bare Ru(0001), reaction Ru(dmbd)(CO)3 → C9H9O3Ru* + H* (by C-H scission; Ru(dmbd)(CO)3 = tricarbonyl(2,3-dimethylbutadiene)ruthenium) at a full inhibitor layer of ethanol (bound by EtOH → C2H5O* + ½ H2; 5.7 per nm²), 1.57 nm² cell, gas at 10 Pa by transition-state theory on r2SCAN+rVV10 (remark: not checked against measurements; an unconfirmed saddle; the inhibitors move aside, over an unknown barrier; with estimated vibrations) → log10 of the prefactor of the reaction from the adsorbed state in s⁻¹ at 250 °C 11.7, common logarithm of the forward reaction rate coefficient (per second, from the adsorbed state) at 250 °C -5.8
aqueous half-reaction [RuO4] + H2O + H⁺ + e⁻ ⇌ [RuO3(OH)(H2O)] by r2SCAN-D4/SMD//B3LYP-D4 with 12 explicit outer waters (remark: the method's mean absolute error on like measurements is 0.30 V; spin-contaminated) → standard electrode potential relative to the standard hydrogen electrode (SHE) 0.87 V
polar orthorhombic (Pca21) HfO2 with Nb on 3.12% of the cation sites and N on 1.56% of the anion sites, unstressed, one Hf31NbO63N special quasi-random structure, single-domain, long axis labelled 1, positive 3 along the polarization relative to the fluorite parent phase by r2SCAN (remark: not checked against measurements) → 33 component of the piezoelectric strain tensor d -1.4 pm/V, 31 component of the piezoelectric strain tensor d -4.2 pm/V, 32 component of the piezoelectric strain tensor d -1.9 pm/V, 15 component of the piezoelectric strain tensor d -3.7 pm/V, 24 component of the piezoelectric strain tensor d 7.0 pm/V, d33,f (clamped film, along c) -3.08 pm/V
Pd–Ir pair (neutral atoms, isolated), classical trajectories on the repulsive branch of the lowest potential curve found, at the stated c.m. energy by scalar-relativistic CCSD(T) (remark: not checked against measurements) → elastic momentum-transfer cross section Qm at 100 eV 5.09 Å²
MgAl2Si2 (P-3m1), r2SCAN structure by r2SCAN + Boltzmann transport with a constant mean free path (remark: this method missed its lab check; the bands' parts of the mean Hall coefficient nearly cancel, so unequal scattering could change even its sign) → ordinary RH at 295 K (H ∥ a, low-field limit, negative if electron-like) -7.83 ×10⁻¹⁰ m³/C, ordinary weak-field Hall coefficient at 295 K with the field along the c axis (negative for electron-like carriers) -25.3 ×10⁻¹⁰ m³/C, ordinary ⟨RH⟩ (295 K, B → 0, orientation average) -13.7 ×10⁻¹⁰ m³/C
C vacancy near the SiO2-covered polar faces of 4H-SiC, 3.1 Å from interface 2 toward the 4H-SiC bulk, C face (000-1) of 4H-SiC in contact with SiO2, Si-coordinated site, CN = 4 by HSE06 (remark: one site in one model; this method missed its lab check) → vertical +2 → +1 trap level referenced to the VBM of 4H-SiC 1.85 eV, E(q = +1, geometry of q = +2) − E(q = +1, relaxed geometry) 0.56 eV, vertical +1 → +2 trap level referenced to the VBM of 4H-SiC 0.75 eV, E(q = +2, geometry of q = +1) − E(q = +2, relaxed geometry) 0.55 eV, total mass-weighted displacement, +2/+1 1.4 amu^½ Å
HCl on amorphous Si2N2O with NH2, OH and NH surface densities of 1.7, 3.4 and 3.4 nm⁻², molecularly adsorbed at 0.85 per nm² by r2SCAN+rVV10 (remark: one small patch, and a learned potential made the glass; the surface is metastable, as it has a lower form; at best metastable, as a reacted form is lower in r2SCAN+rVV10) → slab deformation energy 0.18 eV, adsorbate deformation energy 0.14 eV, interaction energy (E_int) of the distorted fragments, adsorbate and surface -0.91 eV, non-local dispersion part of the adsorption energy -0.12 eV, ΔZPVE upon adsorption 0.05 eV, highest normal-mode wavenumber of the adsorbate in the harmonic approximation 1728 cm^-1
theta-aluminum oxide, O-site N (N(O)), charge +2, spin 1/2, on the O site with 3 Al at a mean 1.83 Å, about C1 symmetry, nucleus: O with 3 Al at 1.76 to 1.87 Å, 2.56 Å from the atom with the most spin by r2SCAN on HSE06 geometries → nuclear quadrupole coupling constant of ¹⁷O 2.80 MHz, Voronoi spin population of the atom 0.029 electrons